Compound & Space group & System & Theory & Remark & Result \\
\hline
La3Pt4Zn4 & Immm & (121) surface & DFT (r2SCAN) & - & work function φ 3.54 eV \\
(0001) ordered Hf0.5Zr0.5AuGa surface & No. 187 & - & DFT (r2SCAN) & on the Hf side of (0001), N next to Hf, H to Au and Hf & r2SCAN activation energy for dissociation of adsorbed NH3 0.86 eV; transition-state (TS) energy for NH3 splitting at the r2SCAN level -0.653 eV \\